First-principles data

1. CrPt4 (I4/m): DFT (PBEsol) (remark: not the ground state) wavenumber of the lowest-lying optical phonon at the Brillouin zone centre (negative if imaginary) 106.7 1/cm
2. hexagonal CoMoN2 (P63/mmc), in the CdMoN2 lattice: hybrid DFT (HSE06) wavenumber of the lowest-lying optical phonon at the Brillouin zone centre (negative if imaginary) 28.84 1/cm
3. tetragonal Rb2AgZrOF5 (I4mm), in the Rb2NaZrOF5 lattice: r²SCAN+D3(BJ)-ATM wavenumber of the lowest-lying optical phonon at the Brillouin zone centre (negative if imaginary) -93.38 1/cm, average ε_∞ 2.615, isotropically averaged refractive index n(λ → ∞) 1.617, birefringence Δn (n_e − n_o) 0.083
4. hexagonal RbIn2TlSe4 (P-6m2), (10-10)-plane biaxial strain: -2%: DFT (PBEsol) wavenumber of the lowest-lying optical phonon at the Brillouin zone centre (negative if imaginary) 36.33 1/cm